First-principles data

Calculations on the aqueous cleavage of the Ti-O bond of Ti(OH)3-OTi(OH)3 (a cluster model of TiO2) by F⁻ (3 further explicit waters, etchant at 1 mol/L, a path on which the metal first binds the new group) with PBE0-D3(BJ)/SMD//B3LYP-D4 (remark: this method missed its lab check; the change with temperature is unreliable; the metal has fewer neighbors than in many solids, so may react far more easily than its film; the metal may hold too few waters; ωB97M-V's barriers on metals are below measured ones; forms with a further bridge, which can be much lower, were left out) yield a log10 of the Eyring rate per bond in s⁻¹ (80 °C, 1 mol/L of etchant) of 3.6.
Calculations on the silicon nitride wet-etch step in which H2O cleaves the Si-N bond of the model cluster Si(NH2)2(OH)-NHSiH3 in aqueous solution (1 additional explicit water molecule(s), neat water, associative pathway) with r2SCAN-D4/SMD//B3LYP-D4 (remark: this method missed its lab check; the change with temperature is unreliable; ωB97M-V's Si-N barriers are far below those from measured etch rates) yield a log10 of the Eyring rate per bond in s⁻¹ (80 °C, in pure water) of 3.1 and a log10 of the Eyring rate per bond in s⁻¹ (160 °C, in pure water) of 3.4.
Calculations on the aqueous-phase oxidation of Si(SiH3)(OH)2-SiH3 (a model cluster for silicon) by HO2⁻ at the Si-Si bond (no additional explicit water molecules, 1 M etchant, stepwise oxidation) with ωB97M-V/C-PCM//B3LYP-D4 (remark: this method missed its lab check; the change with temperature is unreliable; with so few waters the barrier may be far off) yield a log10 of the Eyring rate per bond in s⁻¹ (80 °C, 1 mol/L of etchant) of 9.2.
Calculations on the scission of the Si-N bond of Si(NH2)2(OH)-NHSiH3 (a Si3N4 model cluster) by HF2⁻ in aqueous solution (etchant 1 mol dm⁻³, 1 additional explicit solvent water, associative mechanism) with DLPNO-CCSD(T)/CBS//B3LYP-D4 plus ωB97M-V/SMD solvation (remark: this method missed its lab check; the change with temperature is unreliable; probably overstates the barrier, as another protonated group would leave first; with so few waters the barrier may be far off; ωB97M-V's Si-N barriers are far below those from measured etch rates) yield a log10 of the Eyring rate per bond in s⁻¹ (80 °C, 1 mol/L of etchant) of 2.3.
Calculations on the aqueous cleavage of the Al-As bond of AlCl2(H2O)-AsH2 (a cluster model of AlAs) by HCl (3 further explicit waters, etchant at 1 mol/L, its parts already together, a path on which the metal first binds the new group) with ωB97M-V/C-PCM//B3LYP-D4 (remark: this method missed its lab check; the change with temperature is unreliable; the metal has fewer neighbors than in many solids, so may react far more easily than its film; the metal may hold too few waters; ωB97M-V's barriers on metals are below measured ones) yield a log10 of the Eyring rate per bond in s⁻¹ (80 °C, 1 mol/L of preassociated etchant) of 6.0.
Calculations on the aqueous oxidation of the Si-Sb bond of SiH2(OH)-SbH2 (a cluster model of antimony-doped silicon) by H2O2 with HCl (3 further explicit waters, etchant at 1 mol/L, its parts already together, multistep oxidation) with PBE0-D3(BJ)/SMD//B3LYP-D4 (remark: this method missed its lab check; the change with temperature is unreliable) yield a log10 of the Eyring rate per bond in s⁻¹ (80 °C, 1 mol/L of preassociated etchant) of -0.2.
With LC-ωPBE-D3(BJ)/SMD//B3LYP-D4, we obtain for the aqueous oxidation of the Si-H bond of Si-H on the dimer of a nine-atom cage cut from Si(100) and capped with H (a cluster model of silicon) by ClO⁻ (1 M etchant, +3 explicit H2O, multi-step oxidation) (remark: this method missed its lab check; the change with temperature is unreliable; only the oxidant's O transfer was searched, and its Cl transfer may be much faster) a log10 of the Eyring rate per bond in s⁻¹ (80 °C, 1 mol/L of etchant) of -5.8.
Calculations on aqueous acid attack by H3O⁺ on cluster-modeled low-k organosilicate (Si(OH)3-CH3) with hydrolytic Si-C bond rupture (no added explicit waters, c(etchant) = 1 mol dm⁻³, adduct-free direct pathway) with PBE0-D3(BJ)/SMD//B3LYP-D4 (remark: this method missed its lab check; the change with temperature is unreliable; a structure keeps a stray imaginary mode; with so few waters the barrier may be far off) yield a log10 of the Eyring rate per bond in s⁻¹ (80 °C, 1 mol/L of etchant) of -5.8 and a log10 of the Eyring rate per bond in s⁻¹ (160 °C, 1 mol/L of etchant) of -2.4.
With r2SCAN-D4/SMD//B3LYP-D4, we obtain for the cleavage of the Ge–O bond by aqueous F⁻ in the Ge(SiH3)3-OH cluster model of SiGe (explicit solvation by 3 further H2O, 1 mol dm⁻³ etchant, by an associative mechanism) (remark: this method missed its lab check; the change with temperature is unreliable; rough, as its top isn't a saddle) a log10 of the Eyring rate per bond in s⁻¹ (80 °C, 1 mol/L of etchant) of 0.2.
Calculations on the H2O2-induced oxidation in water of the Si–Ge linkage in a Si(OH)2F–GeH3 cluster representing SiGe (1 M etchant, +3 explicit H2O, multi-step oxidation) with LC-ωPBE-D3(BJ)/SMD//B3LYP-D4 (remark: this method missed its lab check; the change with temperature is unreliable; ωB97M-V's barriers for Ge and SiGe are far above those from measured etch rates) yield a log10 of the Eyring rate per bond in s⁻¹ (80 °C, 1 mol/L of etchant) of -4.4.
Calculations on the aqueous cleavage of the In-O bond of In(OH)2(H2O)-OIn(OH)2(H2O) (a cluster model of In2O3) by HO2⁻ (keeping its O-O bond) (3 further explicit waters, etchant at 1 mol/L, a path on which the metal first binds the new group) with PBE0-D3(BJ)/SMD//B3LYP-D4 (remark: this method missed its lab check; the change with temperature is unreliable; the metal has fewer neighbors than in many solids, so may react far more easily than its film; the metal may hold too few waters; ωB97M-V's barriers on metals are below measured ones; forms with a further bridge, which can be much lower, were left out) yield a log10 of the Eyring rate per bond in s⁻¹ (80 °C, 1 mol/L of etchant) of 7.8.
Calculations on the Ge–Si oxidation reaction between HO2⁻ and the Ge(OH)F2–SiH3 molecular cluster model of SiGe in aqueous solution (1 M etchant, +3 explicit H2O, multi-step oxidation) with PBE0-D3(BJ)/SMD//B3LYP-D4 (remark: this method missed its lab check; the change with temperature is unreliable; ωB97M-V's barriers for Ge and SiGe are far above those from measured etch rates) yield a log10 of the Eyring rate per bond in s⁻¹ (80 °C, 1 mol/L of etchant) of 2.8.
With ωB97M-V/C-PCM//B3LYP-D4, we obtain for In–O bond cleavage in InCl2(H2O)-OIn(OH)2(H2O) (a cluster model of In2O3) by H3PO4 in aqueous solution (1 M etchant, 3 more waters treated explicitly, bond from the metal to the incoming group forms first) (remark: this method missed its lab check; the change with temperature is unreliable; the metal has fewer neighbors than in many solids, so may react far more easily than its film; the metal may hold too few waters; ωB97M-V's barriers on metals are below measured ones; forms with a further bridge, which can be much lower, were left out) a log10 of the Eyring rate per bond in s⁻¹ (80 °C, 1 mol/L of etchant) of 6.4 and a log10 of the Eyring rate per bond in s⁻¹ (160 °C, 1 mol/L of etchant) of 7.5.
With LC-ωPBE-D3(BJ)/SMD//B3LYP-D4, we obtain for the aqueous cleavage of the Si-O bond of SiF3-OSiH3 (a cluster model of SiO2) by H3PO4 (1 further explicit water, etchant at 1 mol/L, associative path) (remark: this method missed its lab check; the change with temperature is unreliable) a log10 of the Eyring rate per bond in s⁻¹ (80 °C, 1 mol/L of etchant) of 3.0 and a log10 of the Eyring rate per bond in s⁻¹ (160 °C, 1 mol/L of etchant) of 3.0.
Calculations on hydrolysis of the In–P bond in the InP cluster model In(OH)2(H2O)-PH2 by H2O in aqueous solution (model with 3 extra explicit waters, bond hydrolysis in pure water) with ωB97M-V/SMD//B3LYP-D4 (remark: this method missed its lab check; the change with temperature is unreliable; the metal has fewer neighbors than in many solids, so may react far more easily than its film; the metal may hold too few waters; ωB97M-V's barriers on metals are below measured ones) yield a log10 of the Eyring rate per bond in s⁻¹ (80 °C, in pure water) of -1.7 and a log10 of the Eyring rate per bond in s⁻¹ (160 °C, in pure water) of -0.8.
Calculations on the Si-O bond-breaking step in wet etching of Ti silicate by aqueous HF (cluster model Si(OH)3-OTi(OH)3) (explicit solvation by 3 further H2O, 1 mol dm⁻³ etchant, by an associative mechanism) with LC-ωPBE-D3(BJ)/SMD//B3LYP-D4 (remark: this method missed its lab check; the change with temperature is unreliable; the metal has fewer neighbors than in many solids, so may react far more easily than its film; the metal may hold too few waters; forms with a further bridge, which can be much lower, were left out) yield a log10 of the Eyring rate per bond in s⁻¹ (80 °C, 1 mol/L of etchant) of 5.6.